In the lab, ZnSiP2 (I-42d) shows a formation enthalpy of -123.9 kJ/mol, or -0.321 eV/atom. PBE predicts that trigonal ZnSiP₂ in #156 has an energy of formation of -0.18 eV per atom.
PBEsol predicts that trigonal Hf₂TiC₃ in #164 has a lattice constant a of 3.194 Å, a lattice constant c of 7.785 Å, a density of 10.64 g/cm³ and a mean distance to the nearest neighbour of 2.243 Å.
r2SCANh gives monoclinic CdZnV₂O₇ in #5 a theoretical smallest direct gap of 3.698 eV.
r2SCAN predicts that rhombohedral CdBe₄S₃Se₂ in #160 has a static permittivity of 8.1.
PBE+D3(BJ) predicts that rhombohedral BiAlSe₂Te in #160 has a density of 6.586 g/cm³, a mean distance to the nearest neighbour of 2.765 Å, a lattice constant a of 3.991 Å, a lattice constant c of 28.60 Å and a mean distance from the Al site to its 6 nearest neighbours of 2.735 Å.
PBE+SOC predicts that Hf3S2Se3Te in P3m1 (+2.4% biaxial strain in the (0001) plane, other dimensions held) has a density of states within about 0.2 eV of the Fermi level of 0.113 states/eV per atom.
GLLB-SC gives Ga2AlAs3 in P3m1 (+2.4% biaxial strain in the (0001) plane, other dimensions held) a theoretical band gap of 0.87 eV.
MACE-MPA-0 (machine-learned potential) gives trigonal MgCdZn₄O₆ in #156 (+0.5% [1-100] uniaxial strain) a volume of 13.1 Å³ per atom.